r²SCAN predicts that the 99Ru Mössbauer spectrum of Nb3FeRu2 in Cmmm has a mean isomer shift against Ru metal of 0.09 mm/s.